| Compound | Symmetry | System | Theory | Remark | Result |
|---|---|---|---|---|---|
| HCOOH on an unpassivated Si0.5Ge0.5(100) film surface, buckled dimers, primitive (2×2) reconstruction | - | 0.82 intact molecules per nm² | r²SCAN+rVV10 | one random arrangement of the alloy | surface distortion energy 0.25 eV; E_def(adsorbate) 0.37 eV; adsorbate-surface interaction energy E_int at the adsorbed geometry -1.87 eV; non-local dispersion part of the adsorption energy -0.16 eV; ZPE change on adsorption 0.00 eV; highest harmonic vibrational frequency of the adsorbate 3123 cm^-1 |
| α-Al2O3 | R-3c | Mg on Al's site next to N on O's site, charge -1, spin 1/2, about C1 symmetry, nucleus: O with 4 Al at 1.85 to 1.98 Å, 2.63 Å from the atom with the most spin | HSE06 hybrid DFT | - | ¹⁷O A-tensor eigenvalue of smallest magnitude -4.16 MHz; ¹⁷O principal hyperfine coupling constant (middle by magnitude) -4.18 MHz; ¹⁷O A-tensor eigenvalue of largest magnitude -20.7 MHz; core-polarization contribution to the ¹⁷O isotropic hyperfine coupling constant 4.20 MHz |
| Sc-terminated ScSi(010) with one Si atom 2.1 Å below the surface replaced by P | - | in the c < a < b setting | BEEF-vdW on rescaled rev-vdW-DF2 geometries | the same calculation in rev-vdW-DF2 missed its lab check on pure metals; run without spin, though it may be magnetic | substitutional incorporation energy (P source: gaseous PH3 minus 3/2 H2, Si sink: crystalline Si) -0.73 eV |
| orthorhombic Si2N2O | No. 36 | P on the Si site, net spin moment: 1 μB for charge -2, 0 μB for charge -3, metastable defect configuration for charge -2 | HISS | it has rearranged away from the named sites; one charge is never the lowest (negative U); such values missed their lab check | vertical photoionization energy for electron emission from charge state -3 2.16 eV; vertical PL energy, valence band hole captured by the defect at q = -3 5.27 eV; vertical hole photoionization energy of the defect in charge state -2 7.38 eV |
| OH/H2O-terminated AlN(0001) (3:1, one adsorbate on each top Al atom) | - | Hf atom (in C8H26HfN4; bonded to 4 N, and to O of the surface) of reacted Hf(NMe2)4 (turned into C8H26HfN4 (with H2 from the slab, on O)), surface concentration Γ = 1.00 nm⁻² | HSE06 ΔSCF on r²SCAN+rVV10 geometries | not checked against measurements; the slab has an unscreened polarization field; the surface is metastable, as it has a lower form; other products may be lower; less sure for a transition metal in a compound | Hf 4f7/2 binding energy shift relative to Hf bonded to 4 N in gas-phase Hf(NMe2)4 1.89 eV |
| amorphous In-Ga-O with In:Ga = 1:2 | - | O atom (neighbours Ga at 1.85 Å (which has 4 O), In at 2.17 Å (6 O), Ga at 2.21 Å (5 O), In at 2.28 Å (6 O); 3.78 Å from the defect) at an O vacancy holding one H (charge +1; as H on metal; the missing O was bonded to 3 Ga; nearest metals Ga at 1.9 Å, Ga at 2.3 Å, Ga at 2.7 Å, Ga at 2.9 Å and Ga at 2.9 Å) | r2SCAN meta-GGA | not checked against measurements; a learned potential made the glass; without the cell's charged background, about 0.2 eV higher per unit of positive charge; with the core hole its sign may differ | initial-state oxygen 1s core-electron binding energy minus its mean value in the film without defects 0.13 eV; O 1s BE shift (initial state only, same atom, defective minus pristine) 0.44 eV |
| hexagonal La2O3 | - | Cr on the La site, charge 0, spin 3/2, about Cs symmetry, nucleus: O with 1 Cr at 1.94 Å and 3 La at 2.47 to 2.54 Å, 1.94 Å from the atom with the most spin | HSE06 hybrid DFT | - | a_iso(¹⁷O) -6.80 MHz; axial component of the ¹⁷O hyperfine tensor, (A∥ − A_iso)/2 2.42 MHz; ¹⁷O quadrupolar coupling constant CQ 1.01 MHz; quadrupolar asymmetry parameter ηQ 0.23; Voronoi atomic spin population ρ 0.041 electrons; net s-electron spin within the atom's projector augmented-wave sphere 0.002 electrons |
| reaction Al(CH3CH(CH2)CH3)Cl2* → Al(CH3CH(CH2)CH3)Cl* + Cl* on Al-terminated D023-ZrAl3(110) | - | - | harmonic transition-state theory on RPBE//rev-vdW-DF2 | - | decadic logarithm of the forward rate coefficient in s⁻¹ at 200 °C 12.1; decadic logarithm of the forward rate coefficient in s⁻¹ at 300 °C 12.2; decadic logarithm of the forward rate coefficient in s⁻¹ at 400 °C 12.3; 300 °C reverse rate constant per site at unit coverages, log10(k/s⁻¹) 10.3; log10 of the probability of reaction per surface impingement from the gas at 300 °C 0.0 |
| gas-phase reaction MoI4 + NH3 → MoI3(NH2) + HI | - | - | ωB97M-V//PBE0-D3(BJ) | not checked against measurements | Gibbs free energy of reaction at 700 K and 1 bar 29 kJ/mol |
| 4H-SiC | - | defect pair of Be on the Si site and a F interstitial, 4H polytype, charge 0, spin 1/2, on the hexagonal site of Si, about Cs symmetry, nucleus: C with 3 Si at 1.84 to 1.85 Å, with the most spin | HSE06 hybrid DFT | - | smallest-magnitude principal component of the carbon-13 HFC tensor 12.7 MHz; intermediate-magnitude principal value of the ¹³C hyperfine tensor 13.0 MHz; A(¹³C) principal value (largest in magnitude) 197 MHz; core spin-polarisation contribution to the ¹³C Fermi contact term -70.8 MHz |
| In-Ga-Zn oxide (amorphous, 1:2:1 metal atomic ratio) | - | Zn atom (bonded to 4 O; 2.74 Å from the defect) at an O vacancy (charge +2; the missing O was bonded to 1 In and 2 Ga; nearest metals In at 2.4 Å, Ga at 2.4 Å, Zn at 2.7 Å, Zn at 2.8 Å and Zn at 3.0 Å) | r2SCAN meta-GGA | such values missed their lab check; a learned potential made the glass | ⁶⁷Zn quadrupole coupling C_Q (eQV_zz/h) 13.7 MHz; ηQ 0.78 |
| monoclinic Ga2O3 | - | defect pair of Ca on the Ga site and Fe on the Ga site, charge -1, spin 5/2, on the Ga site with 6 O at a mean 2.00 Å and the Ga site with 6 O at a mean 2.00 Å, about C1 symmetry, nucleus: O with 2 Ga at 1.82 to 1.92 Å and 1 Fe at 1.98 Å, 1.98 Å from the atom with the most spin | HSE06 hybrid DFT | the sign means little, as η is near 1 | ¹⁷O quadrupolar coupling constant CQ 4.18 MHz; quadrupolar asymmetry parameter ηQ 0.92 |